Simulation summary

At the r2SCAN meta-GGA level, FeSi (Pm-3m) (+3% biaxial strain in the (001) plane) shows a cell volume per atom of 10.6 Å3/atom.
According to PET-MAD-S 1.6 (machine-learned potential), Ga3SbN2 (No. 36) has a cell volume per atom of 15.6 Å3/atom.
According to AM05, BeSiSb2 (I-42d) has a cell volume per atom of 24.4 Å3/atom.
At the DFT (PBEsol) level, NaIrSe2 (R-3m) shows a cell volume per atom of 20.3 Å3/atom.
At the PET-OMat-S (machine-learned potential) level, MnCo2Ge (No. 225) shows a cell volume per atom of 11.8 Å3/atom.
According to PET-OMAD-S (machine-learned potential), ordered CoSi0.5Ge1.5 (No. 224) has a cell volume per atom of 13.9 Å3/atom.
At the DFT (PBEsol) level, SrIn2H2 (No. 164) shows a cell volume per atom of 18.8 Å3/atom.
At the Tersoff (force field) level, Si3C (P3m1) shows a cell volume per atom of 14.5 Å3/atom.
At the r2SCAN meta-GGA level, Ti5Ge (No. 65) shows a cell volume per atom of 16.4 Å3/atom.
At the DFT (PBEsol) level, Pt3CuAl2 (No. 156) ((0001) in-plane biaxial strain of +3.6%) shows a cell volume per atom of 15.1 Å3/atom.
According to DFT (PBEsol), CuPS (Pmn21) has a cell volume per atom of 15.5 Å3/atom.
At the r2SCAN meta-GGA level, Ti2NbGe6 (No. 21) shows a cell volume per atom of 15.9 Å3/atom.
According to r2SCAN+SOC, Ta2Li (P21/m) (at 20 GPa) has a cell volume per atom of 14.8 Å3/atom.
At the HSE06 hybrid DFT level, LaFeF6 (Fm-3m) (-1.6% biaxial strain in the (110) plane) shows a cell volume per atom of 19.1 Å3/atom.
At the SevenNet-0 (machine-learned potential) level, Th2N2ClF (No. 160) shows a cell volume per atom of 19.2 Å3/atom.
According to r2SCAN meta-GGA, Y3Rh2Ag (No. 123) ((001) in-plane biaxial strain of -0.75%) has a cell volume per atom of 21.1 Å3/atom.